Computed values

acetylacetone (enol) adsorbed on Mo(110), with half a layer of O in threefold hollows (2×1), coverage 0.89 per nm², intact by r2SCAN+rVV10 (remark: at best metastable, as a reacted form is lower in r2SCAN+rVV10) -> shortest bond from adsorbate O to surface Mo 2.25 Å, shortest hydrogen bond (O-H···O, from the adsorbate's H to the acceptor) 1.51 Å, largest change in C-O bond length on adsorption 0.035 Å, largest change in O-H bond length on adsorption -0.021 Å, largest change in C-C bond length on adsorption -0.019 Å